First-principles data

HSE06-D3(BJ)//r2SCAN+rVV10 predicts that the reaction GaCl(g) → GaCl* (adsorption of a growth species) on clean GaN(000-1)-(2×2) surface with Ga adatoms (1.05 nm² surface cell) (remark: not checked against measurements; a bond of the slab itself opens; includes a rearrangement of the surface) has an adsorption energy E<sub>ads</sub> (negative if bound) of -2.73 eV.

RPBE-D3//r2SCAN+rVV10 predicts that AlMe3 adsorbed on bare β-Ga2O3(010) (coverage 0.73 × 10¹⁴ cm⁻², molecular state) (remark: not checked against measurements; partly dissociated, with a bond stretched by over 18%; the surface is metastable, as it has a lower form; at best metastable, as a reacted form is lower in r2SCAN+rVV10) has a binding energy relative to ½ Al2Me6(g) (negative = more stable than the free dimer) of -1.68 eV.